Calculations on an aluminum-for-indium substitution in cubic In2O3 (on In bonded to 6 O at 2.18 Å on average, magnetization 1 μB per cell at charge +1 and 0 μB per cell at charge 0, not the lowest-energy form at charge +1) with HISS (remark: such values missed their lab check) yield a vertical emission energy if radiative (electron capture at charge +1) of 1.25 eV. Calculations on a pair made of nitrogen in an interstitial position and hydrogen in an interstitial position in monoclinic HfO2 (total spin moment of 1 μB in the +3 charge state and 0 μB in the +2 charge state, with a metastable structure in the +2 charge state) with DD-r²SCAN (remark: the pair isn't bound at some charges; such values missed their lab check) yield a vertical emission energy if radiative (electron capture at charge +3) of 2.18 eV and a vertical photoionization energy (electron release from charge +2) of 6.20 eV. With DD-r²SCAN, we obtain for a selenium-for-oxygen substitution in indium gallium zinc oxide InGaZnO4 (No. 10) (cation-ordered model, O sublattice site surrounded by 2 Ga + 2 Zn at 2.03 Å on average, spin moment 1 μB at charge +3 and 0 μB at charge +2, higher-energy local minimum at charge +3) (remark: one charge is never the lowest (negative U); such values missed their lab check) a vertical emission energy if radiative (electron capture at charge +3) of 2.28 eV and a vertical photoionization energy (hole release from charge +3) of 1.80 eV. With DD-r²SCAN, we obtain for Ga on Hf's site in HfZrO4 (Pc) (net spin 1 μB at charge -2 and 0 μB at charge -3) (remark: one charge is never the lowest (negative U); the same atoms are lower as another defect; a lower electronic state was found; the host also self-traps holes; such values missed their lab check) a vertical emission energy if radiative (hole capture at charge -3) of 3.96 eV. Calculations on hydrogen in an interstitial position in diamond cubic Si (No. 227) (total spin moment of 1 μB in the 0 charge state and 0 μB in the -1 charge state, with a metastable structure in the 0 charge state) with HSE06 (remark: one charge is never the lowest (negative U); such energies were too low in their lab check) yield a vertical emission energy if radiative (electron capture at charge 0) of 0.50 eV, a vertical photoionization energy (electron release from charge -1) of 0.80 eV, a vertical emission energy if radiative (hole capture at charge -1) of 0.34 eV and a vertical photoionization energy (hole release from charge 0) of 0.64 eV. Calculations on Pt on Si's site in 4H-SiC (P63mc) (on the hexagonal site of Si, net spin 0 μB at charge +2 and 1 μB at charge +1) with DD-r²SCAN (remark: such values missed their lab check) yield a vertical emission energy if radiative (electron capture at charge +2) of 2.51 eV, a vertical photoionization energy (electron release from charge +1) of 3.09 eV, a vertical emission energy if radiative (hole capture at charge +1) of 0.41 eV and a vertical photoionization energy (hole release from charge +2) of 0.99 eV. Calculations on an osmium-for-aluminum substitution in α-Al2O3 (net magnetization 2 μB (q = +3), 3 μB (q = +2)) with HSE06 (remark: such energies were too low in their lab check) yield a vertical emission energy if radiative (electron capture at charge +3) of 6.88 eV and a vertical photoionization energy (hole release from charge +3) of 1.24 eV. With DD-r²SCAN, we obtain for a pair made of an oxygen vacancy and a boron-for-silicon substitution in alpha-quartz SiO2 (No. 154) (net magnetization 1 μB (q = 0), 0 μB (q = -1)) (remark: the pair isn't bound at some charges; such values missed their lab check) a vertical emission energy if radiative (electron capture at charge 0) of 1.49 eV, a vertical photoionization energy (electron release from charge -1) of 6.64 eV, a vertical emission energy if radiative (hole capture at charge -1) of 3.94 eV and a vertical photoionization energy (hole release from charge 0) of 9.09 eV.